Calculations on the reaction [C2H5O]* + MoCl5 → Cl* + [C2H5O]MoCl4 at a full inhibitor layer of ethanol (bound by EtOH + OH* → C2H5O* + H2O; 3.4 per nm²), less one molecule per cell, on amorphous SiO2 with 4.1 OH/nm² (1.45 nm² cell) with optB88-vdW//r2SCAN+rVV10 (remark: not checked against measurements; one patch of a glass that a learned potential made; the slab has a lower form) yield a transition-state energy (relative to the separated reactants) of 0.24 eV, an activation barrier (from the adsorbed state) of 1.40 eV, a reaction energy (from the separated reactants to the adsorbed products) of -0.62 eV and a reaction energy (from the separated reactants to the separated products) of 0.08 eV.